Simulation summary

- reaction AlH3(N(CH3)3)* → AlH3* + N(CH3)3* on Al/Ir-terminated IrAl(110) precovered with 15.6 Ir per nm², 1.02 nm² cell: harmonic transition-state theory on rev-vdW-DF2 (remark: this method missed its lab check on clean surfaces' barriers; a bond is so stretched that an adsorbate may be little more than its pieces; an adsorbed state may be short-lived; it may split as it lands; no saddle, and the path may rise further; may be too fast, as any rise to the separated fragments isn't counted) base-10 logarithm of the forward reaction rate constant in s⁻¹ at 200 °C -5.1, base-10 logarithm of the forward reaction rate constant in s⁻¹ at 300 °C -1.8, base-10 logarithm of the forward reaction rate constant in s⁻¹ at 400 °C 0.5
- Nb diffusion along the Σ3 (111)[1-10] symmetric tilt grain boundary in bcc Mo: GGA-PBEsol (remark: the same calculation in r2SCAN missed its lab check) energy of substitutional Nb above the most favourable Nb configuration there 0.00 eV, substitutional niobium–molybdenum vacancy pair energy relative to the most stable niobium state there 0.82 eV, Nb interstitial(cy) energy relative to the Nb ground-state configuration there 0.95 eV